Computed values

r²SCAN run on Ta-for-Ti substitution in amorphous Ti35Al15N50, mean value over the sites sampled (remark: not checked against measurements; a learned potential made the glass; some hops don't start from their lowest state; sites were chosen for an easy hop of the host's atom) finished: energy gained on bringing a Ti vacancy from far away to a neighbouring site = 0.10 eV